- (110)-oriented SrTiO3/SrZrO3 perovskite superlattice, repeat unit of 1 then 3 cation layers, unstressed, symmetry P21, pseudocubic cell with b ≥ a: PBEsol (remark: the same calculation in r2SCAN+rVV10 missed its lab check; the cell is polar, so this may be a frozen ferroelectric's response; omits the quantum motion that keeps real SrTiO3 non-polar) soft-mode frequency along a 195 cm-1, soft-mode frequency along b 137 cm-1, soft-mode frequency along c 136 cm-1, soft-mode share of the ionic permittivity along a 0.34, soft-mode share of the ionic permittivity along b 0.14, soft-mode share of the ionic permittivity along c 0.12